First-principles data

Rh5GeB2 (Immm) by r2SCAN => mean Bader basin volume (Rh) 14.3 Å³, mean Bader basin volume (Ge) 14.3 Å³, mean Bader basin volume (B) 6.4 Å³
LiTl2CrCl6 (P-3m1) by r2SCAN+U+rVV10 => mean Bader basin volume (Li) 3.3 Å³, mean Bader basin volume (Tl) 30.5 Å³, mean Bader basin volume (Cr) 8.9 Å³, mean Bader basin volume (Cl) 27.4 Å³
NaYZnCl6 (P-31c) by r2SCAN+rVV10 => mean Bader basin volume (Na) 9.4 Å³, mean Bader basin volume (Y) 13.9 Å³, mean Bader basin volume (Zn) 10.3 Å³, mean Bader basin volume (Cl) 31.2 Å³
VMn6Ga3 (P21/m) by r2SCAN => mean Bader basin volume (V) 12.2 Å³, mean Bader basin volume (Mn) 13.6 Å³, mean Bader basin volume (Ga) 16.8 Å³
La2YCu6 (P6/mmm) by r2SCAN => mean Bader basin volume (La) 22.1 Å³, mean Bader basin volume (Y) 16.6 Å³, mean Bader basin volume (Cu) 19.5 Å³
La5AuSn2 (Pbam) by r2SCAN => mean Bader basin volume (La) 27.5 Å³, mean Bader basin volume (Au) 39.7 Å³, mean Bader basin volume (Sn) 44.2 Å³
Sr2PdAgN (P4/mmm) by r2SCAN => mean Bader basin volume (Sr) 19.2 Å³, mean Bader basin volume (Pd) 25.6 Å³, mean Bader basin volume (Ag) 34.4 Å³, mean Bader basin volume (N) 14.1 Å³
TeSe2 (P21) by r2SCAN+rVV10 => mean Bader basin volume (Te) 34.9 Å³, mean Bader basin volume (Se) 29.2 Å³
Co2Ni5Ir (Immm) by r2SCAN => mean Bader basin volume (Co) 10.2 Å³, mean Bader basin volume (Ni) 10.6 Å³, mean Bader basin volume (Ir) 16.2 Å³
Bi2MgTiO6 (P1) by r2SCAN => mean Bader basin volume (Bi) 19.6 Å³, mean Bader basin volume (Mg) 4.8 Å³, mean Bader basin volume (Ti) 7.4 Å³, mean Bader basin volume (O) 14.2 Å³
Pd3Zn4 (R-3m) by r2SCAN => mean Bader basin volume (Pd) 17.7 Å³, mean Bader basin volume (Zn) 13.2 Å³
LaTaRh2Sb2 (Pmn21) by r2SCAN => mean Bader basin volume (La) 22.2 Å³, mean Bader basin volume (Ta) 16.1 Å³, mean Bader basin volume (Rh) 21.6 Å³, mean Bader basin volume (Sb) 27.2 Å³
Ba2Sn2Ge (C2/m) by r2SCAN => mean Bader basin volume (Ba) 31.1 Å³, mean Bader basin volume (Sn) 39.9 Å³, mean Bader basin volume (Ge) 29.5 Å³
HfZr4Ru5 (P4/mmm) by r2SCAN => mean Bader basin volume (Hf) 13.0 Å³, mean Bader basin volume (Zr) 13.0 Å³, mean Bader basin volume (Ru) 21.4 Å³
BaPd4Zn8 (I4/mmm) by r2SCAN => mean Bader basin volume (Ba) 23.4 Å³, mean Bader basin volume (Pd) 18.8 Å³, mean Bader basin volume (Zn) 14.8 Å³
Pd4AuIn (C2/m) by r2SCAN => mean Bader basin volume (Pd) 16.0 Å³, mean Bader basin volume (Au) 17.9 Å³, mean Bader basin volume (In) 14.4 Å³